compound  system  theory  remark  result
amorphous InGaZnO4  In atom (neighbours O at 2.08, 2.22, 2.23 and 2.36 Å; H at 1.72 Å; nearest metal Zn at 2.93 Å; 1.72 Å from the defect) at an O vacancy holding two H (charge 0; as two H on metals; the missing O was bonded to 1 In and 2 Ga; nearest metals Ga at 2.0 Å, Ga at 2.0 Å, In at 2.4 Å, Zn at 2.9 Å and Zn at 3.0 Å)  HSE06 ΔSCF on r²SCAN geometries  not checked against measurements; a learned potential made the glass  In 3d core-level binding energy shift relative to the In average in the defect-free film 0.06 eV
Σ19 (331)[1-10] symmetric tilt grain boundary in diamond-cubic C  -  r2SCAN meta-GGA  -  minimum C-C separation 1.47 angstrom
reactant complex of the gas-phase oxidative addition Rh(C2H4)(acac) + H2O → RhH(C2H4)(acac)(OH)  singlet; acac: acetylacetonate  r²SCAN-D4//ωB97X-D3(BJ)  not checked against measurements  enthalpy relative to the separated reactants at 298 K -98.4 kJ mol⁻¹
ZB indium phosphide  P-Si pair (P_In–Si_In), charge +1, Cs symmetry, atom: the defect's P, with 3 P as neighbours  r2SCAN meta-GGA  the defect has a further local mode, which wasn't calculated; further local modes may be missing  Einstein wavenumber ν̃_E in the stiffest direction with the remaining atoms held fixed 290 cm^-1; middle principal Einstein frequency of the atom with the rest of the lattice held fixed 284 cm^-1; Einstein-oscillator wavenumber ν̃_E for one atom vibrating along its axis of smallest force constant in an otherwise rigid lattice 243 cm^-1
V_O–H complex near the a-Al2O3/a-In3GaZn2O8 interface  in the amorphous In3GaZn2O8, 0.4 Å away from interface 1  HISS  one site in one model; a lower structure may be missing; the passivant doesn't stay bonded at the defect; its depth differs with its charge; not checked against measurements  reaction energy for defect passivation using H2 molecules as source or sink of atoms, Fermi level at the middle of the amorphous In3GaZn2O8 band gap (exothermic negative) -1.73 eV
BH2OC(CF3)(CHC(CF3)(O)) adsorbed on Rh(211)  -  detailed balance with unit sticking on rev-vdW-DF2  this method missed its lab check on binding energies  log₁₀ of the desorption rate coefficient in s⁻¹ at 200 °C -13.3; log₁₀ of the desorption rate coefficient in s⁻¹ at 300 °C -7.7; log₁₀ of the desorption rate coefficient in s⁻¹ at 400 °C -3.9
reaction Co(CH2CHCH2)* → Co* + CH2CHCH2* on Co/Si-terminated CoSi(100) precovered with 8.5 SiCl per nm²  A = 1.17 nm²  harmonic transition-state theory on RPBE//rev-vdW-DF2  the layer rearranges into a higher form than its reference, and a lower one may exist; the program warned about an electronic state; an adsorbed state may be short-lived; the search may have missed a lower arrangement of the layer; a lower path may have been missed; no saddle, and the path may rise further  log10(k_rev/s⁻¹) at 300 °C, per site at unit coverages -5.1
bare W(110)  (ethylcyclopentadienyl)(pyrrolyl)ruthenium adsorbed, 1.13 nm² cell  r²SCAN+rVV10  crowded by its periodic images; the adsorbed molecule has a nearly broken bond  closest Ru···W contact, Ru of the molecule to W of the surface 2.59 angstrom; closest N···W contact, N of the molecule to W of the surface 2.07 angstrom; closest C···W contact, C of the molecule to W of the surface 2.31 angstrom; maximum Ru-C bond elongation upon adsorption 101 %; adsorbate net charge from Bader analysis -1.49 e